{"compound": "CuMnS2", "space_group": "Pnma", "method": "r²SCAN", "rigidity modulus [GPa]": 31, "Young's modulus [GPa]": 82}
{"compound": "Ba16LaCu7TaTe7O48", "space_group": "P4/mmm", "method": "r2SCAN+U", "rigidity modulus [GPa]": 63, "Young's modulus [GPa]": 161}
{"compound": "Ba3PdV4(PO4)8", "space_group": "P1", "method": "r2SCAN+U", "rigidity modulus [GPa]": 38, "Young's modulus [GPa]": 94}
{"compound": "Li4CuGaSe4", "space_group": "P21/m", "method": "r²SCAN", "rigidity modulus [GPa]": 19, "Young's modulus [GPa]": 48}
{"compound": "BaNb2CO3", "space_group": "I4/mmm", "method": "r²SCAN", "rigidity modulus [GPa]": 90, "Young's modulus [GPa]": 230}
{"compound": "RbCu5Au4Ge4", "space_group": "I4/mcm", "method": "PBEsol", "rigidity modulus [GPa]": 34, "Young's modulus [GPa]": 91}
{"compound": "NaSc3Ga4Hf2N10", "space_group": "P3m1", "method": "r²SCAN", "rigidity modulus [GPa]": 109, "Young's modulus [GPa]": 270}
{"compound": "Li2CaLuMgAlN4", "space_group": "P21/c", "method": "r²SCAN", "rigidity modulus [GPa]": 112, "Young's modulus [GPa]": 262}
{"compound": "ScCoAl", "space_group": "Pnma", "method": "PBEsol", "rigidity modulus [GPa]": 39, "Young's modulus [GPa]": 106}
{"compound": "InAlO3", "space_group": "R-3", "method": "r²SCAN", "rigidity modulus [GPa]": 98, "Young's modulus [GPa]": 254}
{"compound": "ZnAlON", "space_group": "Pmc21", "method": "r²SCAN", "rigidity modulus [GPa]": 79, "Young's modulus [GPa]": 206}
{"compound": "Fe6CuAlC", "space_group": "F-43m", "method": "r²SCAN", "rigidity modulus [GPa]": 26, "Young's modulus [GPa]": 74}
{"compound": "Zr7N10", "space_group": "C2/m", "method": "r²SCAN", "rigidity modulus [GPa]": 79, "Young's modulus [GPa]": 197}
{"compound": "Tb3InSe6", "space_group": "Pnnm", "method": "r²SCAN", "rigidity modulus [GPa]": 35, "Young's modulus [GPa]": 90}
{"compound": "GdPaO4", "space_group": "Pmmn", "method": "r²SCAN", "rigidity modulus [GPa]": 87, "Young's modulus [GPa]": 228}
{"compound": "Ti4RuO10", "space_group": "P42/mnm", "method": "r²SCAN", "rigidity modulus [GPa]": 107, "Young's modulus [GPa]": 276}
{"compound": "Y5Bi18IrO36", "space_group": "P-3", "method": "r²SCAN", "rigidity modulus [GPa]": 27, "Young's modulus [GPa]": 70}
{"compound": "ZrGa2", "space_group": "P63/mmc", "method": "r²SCAN", "rigidity modulus [GPa]": 81, "Young's modulus [GPa]": 200}
{"compound": "Ti7MoN8", "space_group": "Amm2", "method": "r²SCAN", "rigidity modulus [GPa]": 180, "Young's modulus [GPa]": 451}
{"compound": "KLiAgSbSe4", "space_group": "I-4", "method": "r2SCAN+rVV10", "rigidity modulus [GPa]": 12, "Young's modulus [GPa]": 31}
{"compound": "CsIr2Si2", "space_group": "I4/mmm", "method": "r²SCAN", "rigidity modulus [GPa]": 32.6, "Young's modulus [GPa]": 80.4}
{"compound": "Ga2AlGe3As3O18", "space_group": "P312", "method": "r2SCAN+rVV10", "rigidity modulus [GPa]": 128, "Young's modulus [GPa]": 323}
{"compound": "Tc3GeAs6", "space_group": "R-3m", "method": "r2SCAN+rVV10", "rigidity modulus [GPa]": 113, "Young's modulus [GPa]": 277}
{"compound": "Sr2Ho3Ir4Ge10", "space_group": "P4/mbm", "method": "r²SCAN", "rigidity modulus [GPa]": 59, "Young's modulus [GPa]": 150}